DFT results

NaI (Fm-3m); AM05; relative permittivity εr (electronic contribution, averaged over directions) 3.333; long-wavelength index of refraction (isotropic average) 1.826; birefringence Δn (ne − no) 0.000; vs experiment: electronic permittivity = 2.93 (square of refractive index), refractive index = 1.85 (298 K, Tl-activated)